Rh3Sn intermetallic (space group P6_3/mmc) by r²SCAN => shear modulus G 82 GPa, Young's modulus 218 GPa
O9 Sb2 Si3 (space group P6_3/m) by r2SCAN+rVV10 => atomic volume 13 Å3/atom
Co2MnAl intermetallic (space group Fm-3m) by r²SCAN => shear modulus G 118 GPa, Young's modulus 295 GPa
TbCr4Al8 (space group I4/mmm) by r²SCAN => enthalpy of formation -0.3 eV/atom